{"compound": "amorphous Al2O3 on amorphous In3GaZn2O8", "system": "In atom (bonded to 1 H at 2.05 Å and 5 O at 2.09 to 2.30 Å; bonded to the added H; 1.1 Å into the amorphous In3GaZn2O8 from the interface) at an O vacancy with added H (charge +1; 0.8 Å into the amorphous In3GaZn2O8 from the interface) in a stack", "method": "HSE06", "remark": "one small model of the interface", "indium partial atomic charge (IAO scheme, ground state) [e]": 1.18}